DFT results

Task: estimate the r²SCAN on HSE06 geometries result for a defect pair of S on the O site and Cu on the Zn site in wurtzite zinc oxide (charge +2, spin 1/2, about C1 symmetry, nucleus: Zn with 4 O at 1.91 to 2.03 Å and 1 Cu at 2.59 Å, 2.59 Å from the atom with the most spin) (remark: the isotropic part lacks core polarization).
Answer: isotropic hyperfine coupling constant of ⁶⁷Zn -7.12 MHz and Zn-67 anisotropic HFCC A_dip (A∥ = A_iso + 2A_dip) 1.03 MHz